Calculated properties

G0W0@ωB97X-D3(BJ)//ωB97X-D3(BJ) predicts that gaseous Se(OH)(OtBu) (name: (tert-butoxo)(hydroxo)selenium) has a binding energy of the occupied level numbered 1 from the HOMO, degenerate sets counted once of 8.6 eV, a binding energy of the occupied level numbered 2 from the HOMO, degenerate sets counted once of 10.6 eV, a binding energy of the occupied level numbered 3 from the HOMO, degenerate sets counted once of 11.1 eV, a binding energy of the occupied level numbered 4 from the HOMO, degenerate sets counted once of 12.4 eV, a binding energy of the occupied level numbered 5 from the HOMO, degenerate sets counted once of 12.6 eV and a binding energy of the occupied level numbered 6 from the HOMO, degenerate sets counted once of 12.9 eV.
HSE06 predicts that a substitutional zirconium impurity (Zr_C) in cubic diamond (C) (total magnetization (μB): 1 for q = +1, 0 for q = 0) (remark: such barriers missed their lab check, and real ones can be far lower) has a non-radiative hole-capture barrier by Marcus theory, starting from charge state 0 of 0.03 eV.
PW6B95-D3(BJ)//ωB97X-D3(BJ) predicts that the gas-phase abstraction WH2Cp2 + CF3 → WHCp2 + CHF3 (remark: the same calculation in ωB97M-V missed its lab check on transition metals' reaction enthalpies; strong spin-orbit coupling is left out) has a ΔH_rxn at 298 K of -130.3 kJ/mol.
HSE06 gives the scandium-scandium pair (Sc_Hf–Sc_Hf) in baddeleyite-type HfO2 (charge -1, spin 1/2, about C1 symmetry, nucleus: O with 2 Hf at 2.01 to 2.03 Å and 1 Sc at 2.15 Å, 2.77 Å from the atom with the most spin) (remark: this charge is never the stable one) a ¹⁷O principal hyperfine coupling constant (smallest in magnitude) of 0.94 MHz, a ¹⁷O HFC principal value Aii (second largest in magnitude) of 1.19 MHz, a largest-magnitude principal value of the ¹⁷O hyperfine tensor of -10.0 MHz and a core-polarisation term of the isotropic ¹⁷O HFCC of 2.92 MHz.
DD-PBE0 on HSE06 geometries gives N on Ge's site next to Si on Ge's site in diamond-cubic Ge (space group Fd-3m) (at the measured lattice, charge 0, spin 1/2, about Cs symmetry, nucleus: Ge with 4 Ge at 2.45 Å, 4.0 Å from the atom with the most spin) (remark: the isotropic part lacks core polarization) an isotropic ⁷³Ge hyperfine constant of -14.8 MHz and a ⁷³Ge dipolar hyperfine constant T (A∥ = a_iso + 2T) of -1.94 MHz.
optB88-vdW//rev-vdW-DF2 gives adsorbed cyclic CH(SiI)CHCHCHCH on the Ti5Si3(0001) surface exposing both Si and Ti (remark: the same calculation in rev-vdW-DF2 missed its lab check; the program warned about an electronic state; some starts fell apart, so it may be short-lived) a formation energy relative to HI(g), SiH4(g), CH4(g) and H2(g) of 2.84 eV.
PBEsol predicts that the band of the Mo-N stretch of N bonded to two C and Mo (one mode per cell) at the reacting site after the step O-H* + Mo(NtBu)2(NMe2)2 → O-Mo(NtBu)2(NMe2)* + HNMe2 on low-cristobalite SiO2(101) (single-silanol coverage: 4.9 nm⁻²) (1.6 nm² supercell) (remark: the product may have lower forms) has an average interatomic distance in the bonds that stretch of 1.935 Å.
r2SCAN+rVV10 on rev-vdW-DF2 geometries gives an ordered monolayer of the carboxylic acid C19H38O2 (R-COOH → RCOO* + H*, R = octadecyl, H* on a surface anion) on clean wz-ZnO(10-10) surface (molecular coverage 4.47 nm⁻², 3 per periodic cell) (remark: not checked against measurements) a grafting energy per molecule from the vapour onto the ungrafted surface (favourable when negative) of -3.57 eV.
r²SCAN predicts that O on P's site at the P core of the 30° Shockley partial in InP (space group F-43m) (Burgers vector 1/6⟨112⟩, line along ⟨110⟩, glide plane (111), core structure: glide set, with its core atoms paired along the line, one defect per 16.7 Å of line) has a shortest interatomic distance to O at the core in charge state -1 of 2.14 Å, a q_Löwdin(O) at the dislocation core, defect charge q = -1 of -0.76 e, a separation between the most favourable binding site and the centre of the dislocation core in charge state -1 of 0.7 Å and an excess Voronoi volume of its most stable site in the clean dislocation core, for charge state -1 of -4.3 %.
ωB97M-V/SMD//B3LYP-D4 gives the aqueous cleavage of the Si-Si bond of Si(SiH3)F2-SiH3 (a cluster model of silicon) by OH⁻ (4 further explicit waters, etchant at 1 mol/L, associative path) (remark: this method missed its lab check) a maximum Gibbs energy rise from the reactants or any minimum to a later transition state at 25 °C of 42.3 kJ/mol and a log₁₀(k_TST/s⁻¹) per bond (25 °C, [etchant] = 1 M) of 5.4.
harmonic transition-state theory on r2SCAN+rVV10//rev-vdW-DF2 gives the surface step AlH(CH3)2(ads) → AlH(CH3)(ads) + CH3(ads) on Al-terminated θ-CuAl2(001) with a preadsorbed hfac coverage of 2.2 nm⁻² (1.83 nm² cell, hfac: hexafluoroacetylacetonate) (remark: the same calculation in rev-vdW-DF2 missed its lab check on clean surfaces' barriers; the layer rearranges into a lower form than its reference; counts from the reactant's rearranged layer; the search may have missed a lower arrangement of the layer) a base-10 logarithm of the forward reaction rate constant in s⁻¹ at 200 °C of 9.2, a base-10 logarithm of the forward reaction rate constant in s⁻¹ at 300 °C of 9.9 and a base-10 logarithm of the forward reaction rate constant in s⁻¹ at 400 °C of 10.3.
HSE06 gives the vacancy-vacancy pair (v_O–v_Si) in zircon (ZrSiO4) (charge -1, spin 1/2, about C1 symmetry, nucleus: Zr with 8 O at 2.00 to 2.40 Å, 2.15 Å from the atom with the most spin) (remark: this charge is never the stable one; the isotropic part is numerically unsure by about 3 MHz; the isotropic part lacks core polarization) a smallest-magnitude principal value of the ⁹¹Zr hyperfine tensor of -1.00 MHz, an A(⁹¹Zr) principal value (middle in magnitude) of -1.67 MHz and an A(⁹¹Zr) principal value (largest in magnitude) of -7.31 MHz.
HISS predicts that interstitial H atom in the vicinity of the a-HfO2/a-In3GaZn2O8 interface (interface 2, 5.6 Å into a-HfO2, charge +1: bonded to 1 Hf + 1 O, charge -1: bonded to 2 Hf, EF at VBM of a-In3GaZn2O8, against gas-phase H2 molecules) (remark: one site in one model; its depth differs with its charge; not checked against measurements) has a defect formation energy in charge state -1 of 4.34 eV.
HSE06 ΔSCF on r2SCAN geometries gives a Ga atom (with a share of the trapped electrons; neighbours O at 1.89, 1.91 and 1.95 Å; nearest metal In at 2.66 Å; 1.62 Å from the defect) at an O vacancy holding one H (charge -1; as H on metal; the missing O was bonded to 3 In and 1 Ga; nearest metals Ga at 1.6 Å, In at 1.8 Å, In at 2.3 Å, In at 2.7 Å and In at 3.4 Å) in amorphous In-Ga-Zn oxide (In:Ga:Zn = 3:1:1) (remark: not checked against measurements; a learned potential made the glass; metals trap two of the electrons, and in HSE06 such forms are almost never as stable as charge +1; without the cell's charged background, about 0.2 eV higher per unit of positive charge) an EB(Ga 2p) − ⟨EB(Ga 2p, defect-free film)⟩ of -0.27 eV.
r²SCAN predicts that an O atom (bonded to 1 In and 3 Zn; 3.24 Å from the defect) at an O vacancy with one H 3.0 Å away (charge -1; as H on metal; the missing O was bonded to 1 In and 3 Zn; the metals nearest to the vacant site are Zn at 1.4 Å, Zn at 1.5 Å, In at 2.1 Å, Zn at 2.5 Å and Zn at 3.2 Å) in non-crystalline In-Zn oxide of metal composition In:Zn = 1:3 (remark: not checked against measurements; a learned potential made the glass; it may ionize in a larger cell; metals trap two of the electrons, and in HSE06 such forms are almost never as stable as charge +1; without the cell's charged background, about 0.2 eV higher per unit of positive charge; with the core hole its sign may differ) has an initial-state ΔBE(O 1s) vs. the O mean in the defect-free film of 0.25 eV and an O 1s binding energy shift in the initial-state approximation, relative to the same atom without the defect of 0.13 eV.
LAK on r2SCAN geometries predicts that an O atom (bonded to 2 In and 1 Ga; 2.73 Å from the defect) at an O vacancy (charge +2; the missing O was bonded to 4 In; nearest metals In at 2.3 Å, In at 2.4 Å, In at 2.6 Å, In at 2.7 Å and Ga at 3.3 Å) in amorphous 3:2:1 indium-gallium-zinc oxide (remark: such values missed their lab check; a learned potential made the glass; the structure isn't a minimum in HSE06) has a nuclear quadrupole coupling constant C_Q of ¹⁷O of 4.70 MHz.
r2SCAN+rVV10 gives a Cl atom (in Cl4Mo; bonded to Mo, and to Ir of the surface; Cl-Mo 2.50 Å, Cl-surface Ir 2.40 Å; one of 2 alike) of reacted MoCl5 (split into Cl4Mo (on Ir and O) and Cl (on Ir)) on O-covered Ir(111) (0.25 ML, fcc sites, 2×2) (coverage 0.98 × 10¹⁴ cm⁻²) (remark: other products may be lower) a height relative to the topmost heavy atom of the surface before adsorption of 1.1 Å.
DD-RSH-CAM gives chromium on the magnesium site (Cr_Mg) in ZnMgSe2 (space group P-4m2) (chemically ordered alloy) (remark: this method missed its lab check on levels) a ZPL of the conduction-band-to-defect transition (initial charge state +1) of 3.10 eV, a lattice reorganization energy λ (e⁻ capture, initial q = +1) of 0.49 eV, a ⟨ħω⟩ (e⁻ capture, initial q = +1) of 26 meV, a Huang–Rhys factor S (lower bound, electron capture, q = +1) of 18.9, a classical ΔEb for nonradiative electron capture at charge +1 of 3.48 eV and a peak emission energy Eem for electron capture at charge +1 (if radiative) of 2.61 eV.
PBEsol on HSE06 geometries predicts that the carbon-hydrogen pair (C_B–H_i) in c-BN (charge -1, spin 1/2, about Cs symmetry, nucleus: C with 1 H at 1.03 Å and 2 N at 1.44 Å, part of the defect and with the most spin) (remark: this charge is never the stable one) has an isotropic HFCC for ¹³C of 461 MHz, an anisotropic ¹³C HFC A_aniso (A∥ = A_iso + 2A_aniso) of 31.6 MHz and a local spin population from Voronoi analysis of 0.340 electrons.
HSE06 predicts that a C dangling bond (backed by three Si, a C adatom over a second-layer C) with P in place of the C near the interface of SiO2 on the polar faces of 4H-SiC (a-SiO2, 0.4 Å from interface 1 with the Si-terminated (0001) face of 4H-SiC) (remark: one site in one model) has a net magnetic moment (spin only) in charge state -1 of 1 μB, a nearest-neighbour distance of the P atom (P–Si), q = -1 of 2.265 Å, a Q(P) from IAO analysis, charge state -1 of -0.40 e and a largest Hirshfeld-projected spin on any one atom, an Si atom, charge state -1 of 0.36 μB.
r2SCAN+rVV10 gives the band of the rock of SiH3 bonded to Ge (2 modes per cell) at the reacting site after the step Si2H6(g) → SiH3* + SiH3* (at neighbouring atoms of two dimers in one row (bare Si and bare Ge)) on otherwise H-terminated Si(001)-2×1 (2.4 nm² supercell) (remark: not checked against measurements; the product may have lower forms) an absolute IR intensity A per cell (E-field perpendicular to the surface) of 0.1 km/mol.
HISS gives carbon in place of oxygen plus added hydrogen close to where amorphous Al2O3 meets the (001) surface of bixbyite-phase In2O3 (in bixbyite In2O3, 6.2 Å from interface 1) (remark: one site in one model; one charge is only metastable; the passivant doesn't stay bonded at the defect; includes a wider rearrangement of the stack; an unsure charge correction; its depth differs with its charge; the same calculation in HSE06 missed its lab check) a +5/+4 transition level above the VBM of bixbyite In2O3 of 3.60 eV.
ωB97X-D3(BJ) predicts that the transition state of the gas-phase protolysis Hf(OH)Cl3 + H2O → Hf(OH)2Cl2 + HCl (singlet path) has a length of the forming H–Cl bond of 1.40 Å and a Mayer bond order between the bond-forming H and Cl atoms of 0.71.
PBEsol ΔSCF on r2SCAN+rVV10 geometries gives a C atom (bonded to 3 H and C) of intact adsorbed EtOH on bare (1-102) surface of α-Al2O3 (coverage 0.82 × 10¹⁴ cm⁻²) an EB(C 1s) (adsorbate-free surface E_vac = 0, calibrated to one experimental line) of 290.51 eV.
r2SCAN+rVV10 gives a surface O atom (bonded to H and 2 La, and to Si of the adsorbate; donating an H bond to Cl; 0.3 Å above the adsorbate-free surface's top heavy atom; one of 2 alike) beside reacted SiH2Cl2 (split into SiH2 (on O) and 2 × Cl (on La)) on hydroxylated hexagonal La2O3(0001) (10.0 OH/nm²) (coverage 0.83 × 10¹⁴ cm⁻²) (remark: one of several forms of this termination; the surface is metastable, as it has a lower form; other products may be lower) an interatomic distance between bonded O and H atoms of 1.02 Å, a length of the shortest oxygen–lanthanum bond of 2.73 Å, a largest bonded O–La distance of 2.92 Å, a surface–adsorbate O–Si bond length of 1.66 Å and a H···Cl distance as donor D in D–H···Cl of 1.90 Å.
rev-vdW-DF2 predicts that Si2H6(ads) → SiH3SiH2(ads) + H(ads) on TaSi2(10-12) (Si termination, Cl precoverage 9.2 nm⁻²) (1.53 nm² surface supercell) (remark: this method missed its lab check on clean surfaces' barriers; the surface itself rearranges; the layer rearranges into a lower form than its reference; it may split as it lands; the layer has a lower arrangement that the search missed; counts from the reactant's rearranged layer; the top may be too high, as its layer is in a higher form than the reactant's; may include a further rebuilding of the surface; the layer is metastable; no saddle was found on the path) has a peak energy of the proposed reaction pathway with respect to the adsorbed reactant of 1.55 eV.
optB88-vdW//rev-vdW-DF2 gives *SiI3OCH3 decomposition to *CH3O + *SiI3 over the Si-terminated (021) facet of ZrSi2 (lattice constants c < a < b) (remark: the same calculation in rev-vdW-DF2 missed its lab check; the path may rise further; only an estimate, as no saddle converged; further bonds break past the saddle) an activation barrier relative to the adsorbed reactant of 0.17 eV and a transition-state energy referenced to the vapor-phase reactant of -0.80 eV.
HSE06 predicts that La on Zr's site next to Si on Zr's site in monoclinic ZrO2 (space group P21/c) (charge 0, spin 1/2, about C1 symmetry, nucleus: O with 1 Si at 1.69 Å, 1 Zr at 2.20 Å and 1 La at 2.55 Å, 2.13 Å from the atom with the most spin) (remark: a lower, rearranged state exists) has a ¹⁷O isotropic hyperfine coupling constant of -79.6 MHz, an anisotropic ¹⁷O hyperfine coupling constant b (A∥ = a + 2b) of -42.1 MHz, a ¹⁷O CQ of 5.12 MHz, an asymmetry parameter η of 0.12, a local spin population from Voronoi analysis of 0.248 electrons and a Ns↑ − Ns↓ in the atom's PAW sphere of 0.011 electrons.
detailed balance with unit sticking on rev-vdW-DF2 predicts that SiH2Br2 adsorbed on the (010) surface of ScSi with mixed Sc/Si termination (lattice parameters c < a < b) (remark: this method missed its lab check on binding energies; an adsorbate has partly split; some starts fell apart, so it may be short-lived) has a log10 of the desorption rate constant in s⁻¹ at 200 °C of -17.2, a log10 of the desorption rate constant in s⁻¹ at 300 °C of -11.5 and a log10 of the desorption rate constant in s⁻¹ at 400 °C of -7.4.
a mean-field microkinetic model on rev-vdW-DF2 (worse than guessing on published processes) predicts that thermal ALD of Pt on Pt(111) from Pt(MeCp)(CH3)3, then H2 (doses: 10 Pa for 2 s then 100 Pa for 10 s, with 5 s purges) (remark: this model missed its lab check; the model has no sink for the precursor's carbon, so any that stays limits growth; self-limited growth, with solid C favoured) has a net Pt growth per cycle at 400 °C of 1.8 atoms/nm².
harmonic transition-state theory on r2SCAN+rVV10//rev-vdW-DF2 predicts that the reaction Ru(tmm)(CO)3* → Ru(CH2C(CH)CH2)(CO)3* + H* on Ru(10-15) precovered with 2.4 tmm per nm² (1.69 nm² cell, tmm: trimethylenemethane) (remark: the same calculation in rev-vdW-DF2 missed its lab check on clean surfaces' barriers; the barrier may be far too high, as the path may not begin at the reactant's lowest pose; may be too fast, as any rise to the separated fragments isn't counted) has a log10(sr) at 300 °C, with sr the reactive sticking coefficient without blocking by the layer of 0.0.
HSE06-D3(BJ)//r2SCAN+rVV10 gives the reaction Cu* + 2 Cl* + PEt3(g) → Cu vacancy + CuCl2(PEt3)(g) at a top Cu atom (originally bonded to 4 Cl) on CuCl2 surface with (001) orientation (surface unit cell of 1.67 nm²) (remark: not checked against measurements; a lower magnetic state may exist; its electronic state is in doubt) an overall energy of reaction per atom etched of 1.66 eV.